Computed values

1. BaZnSn (P63/mmc), (11-20) surface, 4.6 Å film: r2SCAN E_vac − E_CBM 2.6 eV
2. InAlSb2 (R3m), (11-20) surface, 11.2 Å film: r2SCAN E_vac − E_CBM 4.1 eV
3. IrRb₄O₄ (I4/m, no. 87), (100)-oriented surface, 4.1 Å thick film: HSE06 (remark: not the ground state) E_vac − E_CBM 1.2 eV
4. BaSbO2Cl (Cmcm), (100) surface, 8.7 Å film: sX-LDA E_vac − E_CBM 4.2 eV
5. HgAgSI (P2₁2₁2₁, no. 19), (010)-oriented surface, 11.3 Å thick film: LDA E_vac − E_CBM 4.4 eV
6. Sn₂Pb₅Se₇ (C2/m, no. 12), (010)-oriented surface, 13.4 Å thick film: LDA E_vac − E_CBM 4.0 eV
7. KCN (Cc, no. 9), (010)-oriented surface, 8.7 Å thick film: LDA E_vac − E_CBM 1.1 eV
8. NbSe2I2, neutral Se vacancy (site 1 of 2) in a sheet, 30-atom cell: PBEsol (remark: doubtful) E_vac − E_CBM 4.1 eV
9. corundum-type In2O3 (R-3c), (11-20) surface, 5.5 Å film: PBEsol+D3 E_vac − E_CBM 5.4 eV [measured: In2O3 (Ia-3): electron affinity 4.5 eV]
10. Ca2PbSnO6, (010) film, about 12 Å thick (on the ordered crystal's own axes): HSE12 E_vac − E_CBM 4.9 eV
11. SnPbO₃ (C2/m, no. 12), (100)-oriented surface, 12.6 Å thick film: PBEsol E_vac − E_CBM 4.4 eV
12. Cd2HgO3 (Imm2), (010) surface, 10.8 Å film: HSE06 E_vac − E_CBM 5.4 eV
13. VCsCl₆ (F-43m, no. 216), (110)-oriented surface, 14.2 Å thick film: PBEsol E_vac − E_CBM 6.2 eV
14. SrHN (Pnma), (010) surface, 3.9 Å film: vdW-DF-cx E_vac − E_CBM 2.0 eV
15. ordered HfSe₁.₂Te₀.₈ (Cm, no. 8), freestanding sheet, layer count 1: vdW-DF2 E_vac − E_CBM 5.1 eV
16. YI3, neutral Y vacancy in a sheet, 32-atom cell: HSE06 (remark: doubtful) E_vac − E_CBM 6.2 eV
17. Pb₄O₂SBr₂ (C2/m, no. 12), (010)-oriented surface, 4.1 Å thick film: r2SCAN+rVV10 E_vac − E_CBM 2.8 eV
18. Ca2NH (R-3m), (11-20) surface, 10.6 Å film: r2SCAN+rVV10 E_vac − E_CBM 1.5 eV
19. Pb5CdSe6 (C2/m), (010) surface, 19.1 Å film: LDA E_vac − E_CBM 4.1 eV
20. BiCdS₂Cl (C2/m, no. 12), (110)-oriented surface, 11.3 Å thick film: LDA E_vac − E_CBM 4.3 eV
21. SnMgNa₂Se₄ (I-4, no. 82), (100)-oriented surface, 10.3 Å thick film: r2SCAN E_vac − E_CBM 4.1 eV
22. HfSn2S2Se4, sheet: optB88-vdW E_vac − E_CBM 5.7 eV
23. Al₂GeSe (I-42d, no. 122), (110)-oriented surface, 10.1 Å thick film: HSE06 E_vac − E_CBM 4.3 eV
24. CuSnBiTe3 (P21/m), (110) surface, 7.7 Å film: HSE06 E_vac − E_CBM 3.8 eV